Ta4Nb7 (P-1), -1% biaxial strain in the (001) plane by DFT-r2SCAN → longest Nb–X distance (X = first-shell neighbor) 2.904 Å, strain component in the direction normal to (001) 1.352 %
NbPd2 (Immm, No. 71), at 12 GPa by DFT-r2SCAN → longest Nb–X distance (X = first-shell neighbor) 2.773 Å, relative change in volume ΔV/V0 -4.934 %
NbCu3Al (Cmcm) by DFT-r2SCAN → longest Nb–X distance (X = first-shell neighbor) 3.247 Å
Nb6AlGaC2 (Amm2), +3% biaxial strain in the (010) plane by DFT-r2SCAN → longest Nb–X distance (X = first-shell neighbor) 2.238 Å, strain component in the direction normal to (010) -3.041 %
TiHf2NbO8 (Cm, No. 8), -2.4% [001] uniaxial strain by DFT-r2SCAN → longest Nb–X distance (X = first-shell neighbor) 2.061 Å, avg. transverse strain εT 0.930 %
Y3NbO7 (Cmcm, No. 63), (001) in-plane biaxial strain of +0.8% by DFT-HSE06 → longest Nb–X distance (X = first-shell neighbor) 1.973 Å, strain component in the direction normal to (001) -0.486 %
SnNb2O6 (C2/c), +1.5% biaxial strain in the (001) plane by DFT-r2SCAN → longest Nb–X distance (X = first-shell neighbor) 2.183 Å, strain component in the direction normal to (001) -1.083 %
Ta2Nb4As3Bi3 (Cm, No. 8), (100) in-plane biaxial strain of -3% by DFT-r2SCAN → longest Nb–X distance (X = first-shell neighbor) 2.870 Å, strain component in the direction normal to (100) 3.477 %
Nb2Co7 (C2/m, No. 12) by DFT-PBEsol (remark: doubtful) → longest Nb–X distance (X = first-shell neighbor) 3.260 Å
fergusonite YNbO4 (C2/c), -1.5% biaxial strain in the (010) plane by DFT-HSE06 → longest Nb–X distance (X = first-shell neighbor) 1.907 Å, strain component in the direction normal to (010) 1.123 %
NbMoW5 (Cm, No. 8), (001) in-plane biaxial strain of +3% by DFT-r2SCAN → longest Nb–X distance (X = first-shell neighbor) 2.836 Å, strain component in the direction normal to (001) -2.318 %
TaNb2Mo8 (C2/m, No. 12), (001) in-plane biaxial strain of +1% by DFT-r2SCAN → longest Nb–X distance (X = first-shell neighbor) 3.202 Å, strain component in the direction normal to (001) -1.023 %
Ti3Ta2NbGe4 (Amm2) by DFT-r2SCAN → longest Nb–X distance (X = first-shell neighbor) 2.739 Å
BaSrNb4O12 (P2/m), -1.2% biaxial strain in the (100) plane by DFT-r2SCAN → longest Nb–X distance (X = first-shell neighbor) 2.247 Å, strain component in the direction normal to (100) 1.459 %
Nb6Cr2Sn (Imm2, No. 44), (001) in-plane biaxial strain of -1.5% by DFT-r2SCAN → longest Nb–X distance (X = first-shell neighbor) 3.623 Å, strain component in the direction normal to (001) 1.573 %
NbNiGe (Pnma, No. 62), (001) in-plane biaxial strain of -1% by DFT-r2SCAN → longest Nb–X distance (X = first-shell neighbor) 3.517 Å, strain component in the direction normal to (001) 0.967 %